Simulation summary

ordered Mg<sub>0.125</sub>Zn<sub>0.875</sub>Se (F-43m, no. 216), N substituting for Se (N<sub>Se</sub>), ordered-alloy host, Wyckoff position 16e, coordinated by 3 Zn and 1 Mg (mean bond length 2.47 Å) | DFT-HSE06 (remark: a further charge may be stable; not checked against measurements) | highest stable charge state 0.00 e | lower limit of the stable charge states -1 e
amorphous In-Ga mixed oxide with a molar In-to-Ga ratio of 1:5, O atom (bonded to 1 In and 2 Ga at 1.79 to 2.10 Å), pristine, quenched model 6 | HSE06 on r2SCAN geometries (remark: such values missed their lab check; a learned potential made the glass) | ¹⁷O quadrupolar coupling constant C_Q 4.99 MHz